Computed values

Calculations on the reaction SiCH3* → CH3* + Si* on Si-terminated CoSi2(111) with harmonic transition-state theory on RPBE//rev-vdW-DF2 yield a 200 °C forward rate constant, log10(k/s⁻¹) of -5.9, a 300 °C forward rate constant, log10(k/s⁻¹) of -2.7, a 400 °C forward rate constant, log10(k/s⁻¹) of -0.4 and a common logarithm of the rate constant of the back reaction in s⁻¹ per site, at 300 °C and unit coverages of 2.1.
Calculations on the Pt(CH3)2* + H* → Pt(CH3)* + CH4* step on the (111) surface of Pt with harmonic transition-state theory on r2SCAN+rVV10//rev-vdW-DF2 (remark: the same calculation in rev-vdW-DF2 missed its lab check on barriers) yield a log10 of the forward rate coefficient in s⁻¹ per surface site at 200 °C, for unit coverages of the reactants of 2.7, a log10 of the forward rate coefficient in s⁻¹ per surface site at 300 °C, for unit coverages of the reactants of 4.5, a log10 of the forward rate coefficient in s⁻¹ per surface site at 400 °C, for unit coverages of the reactants of 5.7 and a common logarithm of the rate constant of the back reaction in s⁻¹ per site, at 300 °C and unit coverages of 4.8.
Calculations on the reaction cyclo[CH(O)CH2CH2CHCHCH]* → cyclo[CCHCH(O)CH2CH2CH]* + H* on W(110) with harmonic transition-state theory on RPBE//rev-vdW-DF2 yield a 200 °C forward rate constant, log10(k/s⁻¹) of 9.7, a 300 °C forward rate constant, log10(k/s⁻¹) of 10.4, a 400 °C forward rate constant, log10(k/s⁻¹) of 10.8 and a common logarithm of the rate constant of the back reaction in s⁻¹ per site, at 300 °C and unit coverages of 4.1.
With harmonic transition-state theory on rev-vdW-DF2, we obtain for the elementary step Si2* → 2Si* on the Rh(211) surface (remark: this method missed its lab check on barriers; an adsorbate's atoms are at most weakly bonded to each other; the barrier may be too low, as DFT didn't follow the whole path) a 200 °C forward rate constant, log10(k/s⁻¹) of 7.2, a 300 °C forward rate constant, log10(k/s⁻¹) of 8.2 and a 400 °C forward rate constant, log10(k/s⁻¹) of 8.9.
Calculations on the MoSi2(10-11) surface reaction SiHBr* → SiBr* + H* (hexagonal crystal structure, Si-terminated slab) with harmonic transition-state theory on optB88-vdW//rev-vdW-DF2 (remark: the same calculation in rev-vdW-DF2 missed its lab check on barriers) yield a 200 °C forward rate constant, log10(k/s⁻¹) of 11.7, a 300 °C forward rate constant, log10(k/s⁻¹) of 12.0, a 400 °C forward rate constant, log10(k/s⁻¹) of 12.2 and a common logarithm of the rate constant of the back reaction in s⁻¹ per site, at 300 °C and unit coverages of 8.5.
With harmonic transition-state theory on rev-vdW-DF2, we obtain for the reaction NH* + O* → OH* + N* on Si-terminated C54-TiSi2(111) (remark: this method missed its lab check on barriers) a log10 of the forward rate coefficient in s⁻¹ per surface site at 200 °C, for unit coverages of the reactants of 8.6, a log10 of the forward rate coefficient in s⁻¹ per surface site at 300 °C, for unit coverages of the reactants of 9.3, a log10 of the forward rate coefficient in s⁻¹ per surface site at 400 °C, for unit coverages of the reactants of 9.9 and a common logarithm of the rate constant of the back reaction in s⁻¹ per site, at 300 °C and unit coverages of 12.0.
With harmonic transition-state theory on r2SCAN+rVV10//rev-vdW-DF2, we obtain for the bond scission of adsorbed CNC(CH3)NCHO that gives CNC(CH3)NCO* and H* on iridium (111) (remark: the same calculation in rev-vdW-DF2 missed its lab check on barriers) a 200 °C forward rate constant, log10(k/s⁻¹) of 5.7, a 300 °C forward rate constant, log10(k/s⁻¹) of 7.0, a 400 °C forward rate constant, log10(k/s⁻¹) of 7.9 and a common logarithm of the rate constant of the back reaction in s⁻¹ per site, at 300 °C and unit coverages of 3.0.
Calculations on the reaction SiCl3CH3* → CH3* + SiCl3* on Ni-terminated δ-Ni2Si(100) (axes b < a < c) with harmonic transition-state theory on RPBE//rev-vdW-DF2 yield a 200 °C forward rate constant, log10(k/s⁻¹) of 1.7, a 300 °C forward rate constant, log10(k/s⁻¹) of 3.5, a 400 °C forward rate constant, log10(k/s⁻¹) of 4.8, a common logarithm of the rate constant of the back reaction in s⁻¹ per site, at 300 °C and unit coverages of 2.9 and a log10 of the reaction probability per incident gas molecule at 300 °C of -13.3.
Calculations on the reaction CH3NC* → CH2NC* + H* on Ni(111) with harmonic transition-state theory on optB88-vdW//rev-vdW-DF2 (remark: the same calculation in rev-vdW-DF2 missed its lab check on barriers) yield a 200 °C forward rate constant, log10(k/s⁻¹) of -0.7, a 300 °C forward rate constant, log10(k/s⁻¹) of 1.3, a 400 °C forward rate constant, log10(k/s⁻¹) of 2.8 and a common logarithm of the rate constant of the back reaction in s⁻¹ per site, at 300 °C and unit coverages of 5.0.
Calculations on the bond scission of adsorbed CH2CHC that gives CHCHC* and H* on molybdenum (321) with harmonic transition-state theory on rev-vdW-DF2 (remark: this method missed its lab check on barriers) yield a 200 °C forward rate constant, log10(k/s⁻¹) of 8.4, a 300 °C forward rate constant, log10(k/s⁻¹) of 9.2, a 400 °C forward rate constant, log10(k/s⁻¹) of 9.8 and a common logarithm of the rate constant of the back reaction in s⁻¹ per site, at 300 °C and unit coverages of 4.9.
Calculations on the reaction Co(CH2CHCH2)* → Co* + CH2CHCH2* on Co/Si-terminated CoSi(100) precovered with 15.4 Si per nm² (1.17 nm² cell) with harmonic transition-state theory on rev-vdW-DF2 (remark: this method missed its lab check on clean surfaces' barriers; the surface itself rearranges; the layer rearranges into a higher form than its reference, and a lower one may exist) yield a 200 °C forward rate constant, log10(k/s⁻¹) of 3.6, a 300 °C forward rate constant, log10(k/s⁻¹) of 5.3, a 400 °C forward rate constant, log10(k/s⁻¹) of 6.5 and a common logarithm of the rate constant of the back reaction in s⁻¹ per site, at 300 °C and unit coverages of -4.5.
Calculations on the reaction CH2OH* → CH2* + OH* on Al-terminated θ-CuAl2(001) with harmonic transition-state theory on r2SCAN+rVV10//rev-vdW-DF2 (remark: the same calculation in rev-vdW-DF2 missed its lab check on barriers) yield a 200 °C forward rate constant, log10(k/s⁻¹) of 7.7, a 300 °C forward rate constant, log10(k/s⁻¹) of 8.7, a 400 °C forward rate constant, log10(k/s⁻¹) of 9.5 and a common logarithm of the rate constant of the back reaction in s⁻¹ per site, at 300 °C and unit coverages of -13.1.
With harmonic transition-state theory on rev-vdW-DF2, we obtain for the reaction SiH2SiH2* → 2 SiH2* on Si-terminated Mo3Si(110) (remark: this method missed its lab check on barriers; a lower path, on which other bonds change too, may exist) a 200 °C forward rate constant, log10(k/s⁻¹) of 4.9, a 300 °C forward rate constant, log10(k/s⁻¹) of 6.2, a 400 °C forward rate constant, log10(k/s⁻¹) of 7.1 and a common logarithm of the rate constant of the back reaction in s⁻¹ per site, at 300 °C and unit coverages of 5.3.
Calculations on the bond scission of adsorbed CH3C(C)CC(CH2)CH2 that gives CH3C(C)CC(CH)CH2* and H* on ruthenium (10-15) with harmonic transition-state theory on rev-vdW-DF2 (remark: this method missed its lab check on barriers) yield a 200 °C forward rate constant, log10(k/s⁻¹) of 7.5, a 300 °C forward rate constant, log10(k/s⁻¹) of 8.5, a 400 °C forward rate constant, log10(k/s⁻¹) of 9.2 and a common logarithm of the rate constant of the back reaction in s⁻¹ per site, at 300 °C and unit coverages of 6.5.
Calculations on the reaction SiClN(CH3)2* → SiN(CH3)2* + Cl* on Si-terminated NbSi2(10-12) with harmonic transition-state theory on rev-vdW-DF2 (remark: this method missed its lab check on barriers) yield a 200 °C forward rate constant, log10(k/s⁻¹) of 6.2, a 300 °C forward rate constant, log10(k/s⁻¹) of 7.5, a 400 °C forward rate constant, log10(k/s⁻¹) of 8.4 and a common logarithm of the rate constant of the back reaction in s⁻¹ per site, at 300 °C and unit coverages of 3.2.
With harmonic transition-state theory on r2SCAN+rVV10//rev-vdW-DF2, we obtain for the reaction AlH(CH3)Cl* → AlHCl* + CH3* on Al/Ni-terminated NiAl(110) (remark: the same calculation in rev-vdW-DF2 missed its lab check on barriers) a 200 °C forward rate constant, log10(k/s⁻¹) of 4.7, a 300 °C forward rate constant, log10(k/s⁻¹) of 6.0, a 400 °C forward rate constant, log10(k/s⁻¹) of 6.9, a common logarithm of the rate constant of the back reaction in s⁻¹ per site, at 300 °C and unit coverages of 10.8 and a log10 of the reaction probability per incident gas molecule at 300 °C of 0.0.
With harmonic transition-state theory on RPBE//rev-vdW-DF2, we obtain for the reaction cyclo[C(CH3)CH2CH2CH2CH2]* → cyclo[C(CH3)CH2CH2CH2CH]* + H* on Al/Sc-terminated Al3Sc(111) a 200 °C forward rate constant, log10(k/s⁻¹) of 9.3, a 300 °C forward rate constant, log10(k/s⁻¹) of 10.0, a 400 °C forward rate constant, log10(k/s⁻¹) of 10.6 and a common logarithm of the rate constant of the back reaction in s⁻¹ per site, at 300 °C and unit coverages of 4.8.
Calculations on the reaction Al(C2H5)2Cl* → Al(C2H5)Cl* + C2H5* on Al-terminated RuAl(100) with harmonic transition-state theory on r2SCAN+rVV10//rev-vdW-DF2 (remark: the same calculation in rev-vdW-DF2 missed its lab check on barriers; the saddle has no imaginary mode on a rigid slab) yield a 200 °C forward rate constant, log10(k/s⁻¹) of 2.3, a 300 °C forward rate constant, log10(k/s⁻¹) of 4.2, a 400 °C forward rate constant, log10(k/s⁻¹) of 5.5, a common logarithm of the rate constant of the back reaction in s⁻¹ per site, at 300 °C and unit coverages of 8.2 and a log10 of the reaction probability per incident gas molecule at 300 °C of 0.0.
Calculations on TiHNCl* → TiHN* + Cl* on N/Ti-terminated TiN(100) with harmonic transition-state theory on optB88-vdW//rev-vdW-DF2 (remark: the same calculation in rev-vdW-DF2 missed its lab check on barriers) yield a 200 °C forward rate constant, log10(k/s⁻¹) of -1.4, a 300 °C forward rate constant, log10(k/s⁻¹) of 1.1, a 400 °C forward rate constant, log10(k/s⁻¹) of 2.8 and a common logarithm of the rate constant of the back reaction in s⁻¹ per site, at 300 °C and unit coverages of 11.6.
Calculations on the reaction of Ti(N(CH3)2)2Cl2* with AlCl3* to give Ti(N(CH3)2)2Cl* and AlCl4* on Al-terminated γ-TiAl(110) with harmonic transition-state theory on rev-vdW-DF2 (remark: this method missed its lab check on barriers; further bonds break past the saddle) yield a log10 of the forward rate coefficient in s⁻¹ per surface site at 200 °C, for unit coverages of the reactants of 2.3, a log10 of the forward rate coefficient in s⁻¹ per surface site at 300 °C, for unit coverages of the reactants of 4.1, a log10 of the forward rate coefficient in s⁻¹ per surface site at 400 °C, for unit coverages of the reactants of 5.3 and a common logarithm of the rate constant of the back reaction in s⁻¹ per site, at 300 °C and unit coverages of 7.0.
Calculations on decomposition of adsorbed CH2NH to adsorbed CH2 and adsorbed NH on Al/Rh-terminated RhAl(110) with harmonic transition-state theory on r2SCAN+rVV10//rev-vdW-DF2 (remark: the same calculation in rev-vdW-DF2 missed its lab check on barriers) yield a 200 °C forward rate constant, log10(k/s⁻¹) of 3.5, a 300 °C forward rate constant, log10(k/s⁻¹) of 5.2, a 400 °C forward rate constant, log10(k/s⁻¹) of 6.5, a common logarithm of the rate constant of the back reaction in s⁻¹ per site, at 300 °C and unit coverages of 2.8 and a log10 of the reaction probability per incident gas molecule at 300 °C of -0.2.
With harmonic transition-state theory on r2SCAN+rVV10//rev-vdW-DF2, we obtain for the reaction cyclo[CH2CH2CHCHCH]* → CpH* + H* on Si-terminated TiSi(210) (axes b < c < a) (remark: the same calculation in rev-vdW-DF2 missed its lab check on barriers) a 200 °C forward rate constant, log10(k/s⁻¹) of 6.6, a 300 °C forward rate constant, log10(k/s⁻¹) of 7.6, a 400 °C forward rate constant, log10(k/s⁻¹) of 8.4 and a common logarithm of the rate constant of the back reaction in s⁻¹ per site, at 300 °C and unit coverages of 8.8.
Calculations on the reaction CHCCHC* → 2 CHC* on Cu(111) with harmonic transition-state theory on r2SCAN+rVV10//rev-vdW-DF2 (remark: the same calculation in rev-vdW-DF2 missed its lab check on barriers) yield a 200 °C forward rate constant, log10(k/s⁻¹) of 3.3, a 300 °C forward rate constant, log10(k/s⁻¹) of 5.2, a 400 °C forward rate constant, log10(k/s⁻¹) of 6.5 and a common logarithm of the rate constant of the back reaction in s⁻¹ per site, at 300 °C and unit coverages of 4.5.
Calculations on the reaction cyclo[CCCH2CHCHCCHCH]* → cyclo[CCCH2CHCCCHCH]* + H* on Al/Ir-terminated IrAl(110) with harmonic transition-state theory on r2SCAN+rVV10//rev-vdW-DF2 (remark: the same calculation in rev-vdW-DF2 missed its lab check on barriers) yield a 200 °C forward rate constant, log10(k/s⁻¹) of 2.9, a 300 °C forward rate constant, log10(k/s⁻¹) of 4.7, a 400 °C forward rate constant, log10(k/s⁻¹) of 6.1 and a common logarithm of the rate constant of the back reaction in s⁻¹ per site, at 300 °C and unit coverages of -0.6.